First-principles data

Compound  Space group  System  Method  Remark  Formation energy [eV]
Ta$_{3}$W$_{2}$ intermetallic  I4/mmm, #139  neutral tantalum antisite on the tungsten site, 25-atom cell, W-rich  OFR2  doubtful: it includes the strain energy of another functional's geometry  0.4
In3Au3PdSn2  P3m1  neutral In vacancy (6-fold site), 36-atom cell, from the pure elements  MACE-MPA-0 (machine-learned potential)  -  0.9
La2Au4InGa3  P-4m2  neutral La interstitial, 30-atom cell, from the pure elements  HSE06  doubtful: it includes the strain energy of another functional's geometry  2.3
Ti2Mo4Si5  C2/c  neutral Ti-on-Si antisite (next to 4 Mo, 2 Si and 4 Ti), 44-atom cell, from the pure elements  HSE06  doubtful: it includes the strain energy of another functional's geometry  1.8
Mn$_{2}$AlSi (manganese aluminum silicide)  P4/mmm, #123  neutral aluminum monovacancy, 32-atom cell, from the pure elements  r2SCAN  doubtful: the cells may be in different spin or electronic states, so their differences needn't come from the stated change  0.7
Ca$_{9}$In$_{4}$N (calcium indium nitride)  P-1, #2  neutral indium monovacancy, 28-atom cell, from the pure elements  HSE06  doubtful: it includes the strain energy of another functional's geometry  1.3
W$_{4}$Cr$_{5}$ intermetallic  I4/mmm, #139  neutral chromium monovacancy (14-fold site), 27-atom cell, Cr-rich  r2SCAN  -  2.7
Zr$_{3}$TiC$_{2}$Sn$_{2}$  P3m1, #156  neutral zirconium monovacancy (site 2 of 3), 32-atom cell, from the pure elements  r2SCAN  -  4.1
RbMnSe$_{2}$ (rubidium manganese selenide)  I-4m2, #119  neutral manganese monovacancy, 36-atom cell, from the pure elements  PBEsol  -  1.4
TiMoSi (titanium molybdenum silicide)  Pnma, #62  neutral nitrogen interstitial, 24-atom cell, from the pure elements  MS-B86bl  doubtful: it includes the strain energy of another functional's geometry  0.4
Li$_{5}$CuO$_{4}$ (lithium copper oxide)  C2/m, #12  neutral lithium antisite on the copper site, 40-atom cell, from the pure elements  r2SCAN  doubtful  1.2
Mg$_{2}$Cd$_{3}$ZnSe$_{6}$ (magnesium cadmium zinc selenide)  Cm, #8  neutral magnesium monovacancy (site 2 of 2), 36-atom cell, from the pure elements  PET-OMat-S (machine-learned potential)  -  4.3
NaY$_{2}$AgSe$_{4}$ (sodium yttrium silver selenide)  P2/m, #10  neutral selenium monovacancy (next to 1 Ag, 2 Na and 3 Y), 32-atom cell, from the pure elements  PBEsol  -  3.0
ordered InP$_{0.375}$As$_{0.625}$  P3m1, #156  neutral arsenic monovacancy (site 4 of 5), 48-atom cell, from the pure elements  r2SCAN  doubtful  2.8
Mg$_{3}$Cd$_{2}$Zn$_{2}$O$_{7}$ (magnesium cadmium zinc oxide)  Cm, #8  neutral magnesium monovacancy (site 1 of 3), 42-atom cell, from the pure elements  BLYP  doubtful: it includes the strain energy of another functional's geometry  8.5
CaNiSi$_{3}$ (calcium nickel silicide)  I4mm, #107  neutral silicon monovacancy (5-fold site), 25-atom cell, from the pure elements  r2SCAN  -  1.2
Zr$_{4}$CuC$_{2}$N  R-3m, #166  neutral carbon monovacancy, 32-atom cell, from the pure elements  PBEsol  doubtful: the cells may differ in a second way, such as a distortion that only some of them made, so their differences needn't come from the stated change  2.0
Cs$_{3}$OsO$_{4}$ (cesium osmium oxide)  I4/mmm, #139  neutral oxygen monovacancy, 32-atom cell, from the pure elements  MACE-MPA-0 (machine-learned potential)  -  2.7
Ag$_{3}$ZnAl$_{6}$ intermetallic  P-3m1, #164  neutral aluminum monovacancy (site 1 of 3), 40-atom cell, from the pure elements  HSE06  doubtful: it includes the strain energy of another functional's geometry  1.0
In$_{7}$PAs$_{4}$Sb$_{2}$  R3m, #160  neutral indium monovacancy (site 7 of 7), 42-atom cell, from the pure elements  BEEF-vdW  doubtful: it includes the strain energy of another functional's geometry  3.5
LaPdGaN (lanthanum palladium gallium nitride)  P4/nmm, #129  neutral gallium antisite on the palladium site, 32-atom cell, from the pure elements  TM  doubtful: it includes the strain energy of another functional's geometry  0.4
Hg4SSe2Te  I-42m  neutral S vacancy, 32-atom cell, from the pure elements  PBEsol  -  1.9
TiMo2Mn  F-43m  neutral Ti-on-Mn antisite, 32-atom cell, from the pure elements  r2SCAN  -  -0.3
WMo2VS8  P-6m2  neutral S vacancy (site 4 of 4), 36-atom cell, from the pure elements  rVV10  -  1.4